r²SCAN gives Sc3IrGe3 [Cmcm, orthorhombic] a Sc 3d electron count per atom (filled states) of 1.9, an occupied Sc 3d band center relative to the Fermi level of -2.01 eV, an Ir 5d electron count per atom (filled states) of 8.1, an occupied Ir 5d band center relative to the Fermi level of -3.15 eV, a Ge 4s electron count per atom (filled states) of 1.3 and an occupied Ge 4s band center relative to the Fermi level of -9.42 eV.